Compound	Space group	System	Functional	Remark	Result
Si(111) covered by 1 ML H (one per top Si atom)	-	etch step Cl(g) → Cl (on the site's own Si), with none of the surface's bonds parted (the first reaction of Cl• near the Si-Si back bond of (*Si)3SiCl), 1.15 nm² cell	HSE06-D3(BJ)//r2SCAN+rVV10	this method missed its lab check on barriers; a barrierless path may exist; a structure isn't fully relaxed; another bond may react more easily; its electronic state is in doubt; semilocal DFT tends to lower or remove radicals' barriers; the etchant has already bound at the start; the saddle may be that of another motion	forward activation energy, relative to the initial state (IS) 0.48 eV
low quartz (SiO2)	-	defect pair of arsenic substituting for silicon and germanium substituting for silicon (As_Si–Ge_Si), charge +1, atom: O with 1 As at 1.68 Å and 1 Ge at 1.80 Å, 1.7 Å from the defect	r2SCAN ΔSCF	such values missed their lab check	O 1s core-level shift relative to the perfect crystal 1.82 eV; initial-state contribution to the O 1s core-level shift relative to the perfect crystal 2.63 eV; screening contribution to the O 1s binding-energy shift with respect to the pristine crystal -0.81 eV
ruthenium (0001) surface, bare before adsorption, with 5.3 × 10¹⁴ Br atoms/cm² adsorbed	-	removal of one surface atom as RuBr3(g), 0.76 nm² cell	rev-vdW-DF2//r2SCAN+rVV10	not checked against measurements; an upper bound	energy required for removal at the least strongly held site found, any ligands being taken from the surface 10.03 eV
CH3CH2CH2CH3 adsorbed on Al-terminated γ-TiAl(110)	-	-	detailed balance with unit sticking on r2SCAN+rVV10//rev-vdW-DF2	the same calculation in rev-vdW-DF2 missed its lab check on binding energies; the slab's lower magnetic state isn't used	log10 of the desorption rate constant in s⁻¹ at 200 °C 12.4; log10 of the desorption rate constant in s⁻¹ at 300 °C 12.9; log10 of the desorption rate constant in s⁻¹ at 400 °C 13.1
CH3C(CH2)CH3* → CH3C(CH)CH3* + H* on the Al-terminated Al3Ti(110) surface	-	-	RPBE//rev-vdW-DF2	the surface itself rearranges	TS energy vs. gas-phase reactant 1.71 eV
rearranged TaCl2Br3⁺ → TaClBr3⁺ + Cl (gas phase)	-	-	ωB97M-V//ωB97X-D3(BJ)	not checked against measurements	dissociation energy D_0 1.12 eV
parallel bilayer of SnS2 on GaSe in AbbA AbC stacking	-	sites lettered from the bottom, anions in capitals, strained to a common lattice	HSE06-D3(BJ) on r2SCAN+rVV10 geometries	not checked against measurements; sensitive to the layer spacing, which this method didn't relax	total energy with respect to AbbA BcA stacking 111.57 meV per unit cell
gas-phase DI channel e⁻ + RuH(CO)2 → 2e⁻ + Ru(CO)2⁺ + H	-	-	PBE0-D3(BJ)//ωB97X-D3(BJ)	not checked against measurements	thermodynamic threshold energy at 0 K 10.09 eV
amorphous Al2O3 with 7.2 OH per nm²	-	reaction O-H* + Hf(MeCp)2Me2 → O-Hf(MeCp)2Me* + CH4 (Hf(MeCp)2Me2 = dimethylbis(methylcyclopentadienyl)hafnium), 2.22 nm² cell, gas at 10 Pa	transition-state theory on ωB97M-V//r2SCAN+rVV10	r2SCAN+rVV10 missed its lab check on sticking probabilities; includes a surface proton's move; one patch of a glass that a learned potential made; the slab has a lower form	log10 of the site-normalized net reaction rate in s⁻¹ at 150 °C, with competing channels neglected 4.1; log10 of the site-normalized net reaction rate in s⁻¹ at 250 °C, with competing channels neglected 3.4; log10 of the site-normalized net reaction rate in s⁻¹ at 350 °C, with competing channels neglected 2.4; log10 of the site-normalized net reaction rate in s⁻¹ at 450 °C, with competing channels neglected 1.7
InGaZnO4 quenched into the amorphous state at 3 K ps⁻¹	-	Zn atom (neighbours O at 1.87, 1.89 and 1.97 Å; nearest metal Ga at 2.95 Å; 2.3 Å from the defect) at an O vacancy (charge +2; the missing O was bonded to 1 In, 1 Ga and 1 Zn; nearest metals Zn at 2.3 Å, Zn at 2.8 Å, Ga at 3.0 Å, Ga at 3.0 Å and In at 3.2 Å)	HSE06 on r2SCAN geometries	such values missed their lab check; a learned potential made the glass	⁶⁷Zn quadrupolar coupling constant C_Q 55.1 MHz; EFG tensor asymmetry 0.37
W	Im-3m, cubic	freestanding 0.48 nm (100) film, 3 atomic layers, 300 K, current along [011]	PBEsol on rescaled r2SCAN geometries	not checked against measurements; functionals differ widely on its moments	G_ball/W 12.4 G₀/nm; Sharvin conductance per unit area 2.02 ×10¹⁵ S/m²; per-area ballistic conductance ratio (G/A)/(G/A)_bulk 2.23; conductivity relative to bulk at the same constant relaxation time 1.30; majority-spin fraction of the ballistic conductance 51 %
bare Mo(110)	-	F atom (bonded to C; F-C 1.38 Å; one of 3 alike) of intact adsorbed hexafluoroacetylacetone (enol), coverage 0.89 per nm²	r2SCAN ΔSCF on r2SCAN+rVV10 geometries	not checked against measurements	core-level F 1s binding-energy shift (relative to F bonded to C in gaseous Hhfac, 1.34 Å from its heavy neighbour, after adding the adsorbate-free surface's work function) -2.29 eV; initial-state part of the F 1s shift (relative to F bonded to C in gaseous Hhfac, 1.34 Å from its heavy neighbour, after adding the adsorbate-free surface's work function) 0.33 eV; final-state (screening) part of the F 1s shift (relative to F bonded to C in gaseous Hhfac, 1.34 Å from its heavy neighbour, after adding the adsorbate-free surface's work function) -2.62 eV
SiF2 adspecies on the Si termination of TaSi2(10-12)	-	-	rev-vdW-DF2	-	minimum adsorbate–surface Si–Ta distance 2.50 Å; shortest bond from adsorbate Si to surface Si 2.67 Å; F–Si bond length in the adsorbate 1.61 Å
4H-SiC	P63mc, hexagonal	oxygen at an interstitial site (O_i), 4H polytype, charge -1, spin 1/2, about Cs symmetry, nucleus: Si with 1 O at 1.63 Å and 3 C at 1.86 to 1.88 Å, with the most spin	PBEsol on HSE06 geometries	this charge is never the stable one; probably depends on the cell's size	net spin within the atom's Voronoi cell 0.148 electrons
Ti/Cu(100) (single adatom)	-	-	transition-state theory on PBEsol with r2SCAN+rVV10's prefactor	the same calculation in r2SCAN+rVV10 missed its lab check on barriers	rate constant k_hop(25 °C) per path, easiest direction 1800 s⁻¹; rate constant k_hop(100 °C) per path, easiest direction 130000 s⁻¹; rate constant k_hop(250 °C) per path, easiest direction 1.7e+07 s⁻¹; rate constant k_hop(400 °C) per path, easiest direction 2.6e+08 s⁻¹
a bilayer of GaSe-type In2SSe (Se-In-In-S from the bottom) on InSe in AbbA BccB stacking	-	sites lettered from the bottom, anions in capitals, strained to a common lattice	r2SCAN+rVV10	not checked against measurements	interlayer spacing d (between the facing atomic planes) 3.143 Å; out-of-plane potential difference (top minus bottom, in vacuum) -179.3 mV; interlayer shear mode (SM) frequency for rigid layers 12.8 cm-1; ω_LBM (rigid layers) 23.4 cm-1; transferred electron density Δn (bottom layer → top layer) 0.47 ×10¹² cm⁻²